| Compound | Symmetry | Theory | Result |
|---|---|---|---|
| Br2 Cs3 K1 O1 | Immm, #71 | HSE06 hybrid DFT | calculated band gap 1.83 eV |
| Ba6 Ca1 Sr5 | Immm, #71 | r2SCAN meta-GGA | elastic tensor component C44 11.1 GPa; elastic tensor component C55 4.4 GPa; elastic tensor component C66 11.2 GPa |
| Ga3 Ni7 | C2/m, #12 | r2SCAN meta-GGA | closest Ni–Ga contact distance 2.40 Å; smallest nickel–nickel separation d_min 2.50 Å |
| Ca2 Na3 Nb1 S6 | C2/m, #12 | r2SCAN meta-GGA | energy separation ΔE to the next valence band 0.01 eV |
| MgRh6SiAs3 | P-6m2 | r2SCAN meta-GGA | colour parameter L* 75; a* value 3; colour coordinate b* 1; CIELAB chroma C* 3 |
| ordered Nb2W0.5Mo2.5 | P4/mmm, #123 | r2SCAN meta-GGA | bare plasma frequency ω_pl 7.50 eV; √⟨v_F²⟩ 8.30 ×10⁵ m/s; ρ·λ 7.67 ×10⁻¹⁶ Ω m²; lowest plasma frequency ω_p 6.88 eV; plasma frequency along the direction where it is highest 7.79 eV; electrical resistivity times electron mean free path (ρ·λ) for transport along the best axis 7.12 ×10⁻¹⁶ Ω m² |
| YNiGa3 | I-4m2 | r2SCAN meta-GGA | bare plasma frequency ω_pl 4.89 eV; √⟨v_F²⟩ 5.91 ×10⁵ m/s; ρ·λ 12.7 ×10⁻¹⁶ Ω m²; lowest plasma frequency ω_p 4.71 eV; plasma frequency along the direction where it is highest 5.24 eV; electrical resistivity times electron mean free path (ρ·λ) for transport along the best axis 10.7 ×10⁻¹⁶ Ω m² |
| Ba1 Cd1 O5 Pu1 | C2/c, #15 | r2SCAN shifted to the HSE06 gap | calculated E_onset − E_g 0.00 eV; absorption threshold for vertical transitions at α = 10 μm⁻¹ 2.59 eV; direct contribution to the absorption coefficient at 589 nm 0.00 per μm; ideal PCE at 0.5 μm absorber thickness (direct transitions only) 9.5 % |
| Ca1 Lu2 O4 | Fd-3m, #227 | r2SCAN meta-GGA | electric field gradient V_zz at Ca 0.00 ×10²¹ V/m²; electric field gradient V_zz at Lu -14.9 ×10²¹ V/m²; asymmetry parameter of the electric field gradient at Lu 0.00; Lu quadrupolar coupling constant C_Q (absolute value) 1255 MHz; frequency of the uppermost Lu NQR line 269 MHz; electric field gradient V_zz at O -1.01 ×10²¹ V/m² |
| Hf4 Ni15 Sn1 | P4/mmm, #123 | r2SCAN meta-GGA | closest Hf–Ni contact distance 2.59 Å; smallest nickel–nickel separation d_min 2.60 Å; closest Ni–Sn contact distance 2.61 Å |
| Ce2UPu3P6 | C2/m | r2SCAN meta-GGA | ΔH_f -1.57 eV atom⁻¹ |
| BaRhAl4 | Pmma | r2SCAN meta-GGA | DOS at the Fermi level 0.32 per eV per atom |